When a surface Zn atom (bonded to 3 O, and to N of the adsorbate; level with the adsorbate-free surface's top heavy atom; one of 2 alike) beside the adsorbed product of the step ZrCp(NMe2)3 → Zr(C5H5)(NMe2)2* + NMe2* on pristine wurtzite ZnO(10-10) (areal coverage of 0.75 per square nanometer) is calculated with HSE06 ΔSCF on r2SCAN+rVV10 geometries (remark: its lab check passed, but had no case like this; its calibration, in a metal, may not carry over; the product may have lower forms), the core-level Zn 2p3/2 binding energy (from the vacuum level of the adsorbate-free surface, calibrated to one measured line) is 1026.80 eV.